Q: What does r2SCAN give for a nanosheet of Pb$_2$SSe (remark: doubtful)?
A: The mean electron mass is 0.15 m_e.